Calculated properties

r²SCAN+rVV10 predicts that Ag₃TaS₄ (P4̄3m) has a calculated density of 4.83 g cm⁻³, a decomposition energy (negative if stable) of 34 meV/atom and an energy of cohesion of 4.28 eV atom⁻¹.
r2SCAN meta-GGA predicts that Hf₃Nb₂N₄ (R3̄m) has a calculated density of 11.65 g cm⁻³, an energy of cohesion of 7.23 eV atom⁻¹ and a Fermi-level density of states of 0.26 per eV per atom.
r2SCAN meta-GGA predicts that half-Heusler YbAuBi (ISPIN = 1) has a calculated density of 11.84 g cm⁻³, an energy of cohesion of 3.38 eV atom⁻¹ and a Fermi-level density of states of 0.21 per eV per atom.
r2SCAN meta-GGA gives Eu₂ScSbO₆ (C2/m) a calculated density of 7.24 g cm⁻³ and an energy of cohesion of 5.71 eV atom⁻¹.
r²SCAN+U gives triclinic NaCrF₃ a calculated density of 3.45 g cm⁻³ and a decomposition energy (negative if stable) of 55 meV/atom.
DFT (PBE) gives CrFeB8 (P21) a calculated density of 4.42 g cm⁻³, a decomposition energy (negative if stable) of 16 meV/atom, an energy of cohesion of 6.13 eV atom⁻¹ and a Fermi-level density of states of 0.16 per eV per atom.
r²SCAN+U predicts that NbMoF₆ (P4/mmm) has a calculated density of 3.58 g cm⁻³, a decomposition energy (negative if stable) of 126 meV/atom and a Fermi-level density of states of 0.15 per eV per atom.
In experiments on Cs2ThO3 (cubic), the density is 6.349 g/cm³ (theoretical (X-ray) density). r2SCAN meta-GGA predicts that caesium thorate (P6₃/mcm) has a calculated density of 6.43 g cm⁻³, a decomposition energy (negative if stable) of 111 meV/atom and an energy of cohesion of 5.22 eV atom⁻¹.
r2SCAN meta-GGA gives LaPdAuSnGe (P4/nmm) a calculated density of 9.63 g cm⁻³, a decomposition energy (negative if stable) of 13 meV/atom, an energy of cohesion of 4.49 eV atom⁻¹ and a Fermi-level density of states of 0.43 per eV per atom.
r2SCAN meta-GGA gives Sr2LuTaO6 (P21/m) a calculated density of 7.55 g cm⁻³, a decomposition energy (negative if stable) of 37 meV/atom and an energy of cohesion of 6.74 eV atom⁻¹.
r²SCAN+rVV10 gives Fr₂TeAt₆ (P3̄m1) a calculated density of 6.98 g cm⁻³ and a decomposition energy (negative if stable) of 43 meV/atom.
r2SCAN meta-GGA predicts that MgZrNi2Sb2 (I-42d) has a calculated density of 7.05 g cm⁻³, a decomposition energy (negative if stable) of -81 meV/atom and an energy of cohesion of 4.32 eV atom⁻¹.
r²SCAN+rVV10 gives MgMn2P2 (P4mm) a calculated density of 3.53 g cm⁻³, an energy of cohesion of 3.73 eV atom⁻¹ and a Fermi-level density of states of 0.148 per eV per atom.
r²SCAN+rVV10 predicts that KMnP (P4/nmm) has a calculated density of 3.11 g cm⁻³, a decomposition energy (negative if stable) of -137 meV/atom and an energy of cohesion of 3.34 eV atom⁻¹.
r²SCAN+rVV10 gives PbPtBr₆ (P4₂/m) a calculated density of 6.08 g cm⁻³, a decomposition energy (negative if stable) of -35 meV/atom and an energy of cohesion of 2.89 eV atom⁻¹.
r2SCAN meta-GGA predicts that YMgCo3Si (R3) has a calculated density of 5.97 g cm⁻³, an energy of cohesion of 4.36 eV atom⁻¹ and a Fermi-level density of states of 0.566 per eV per atom.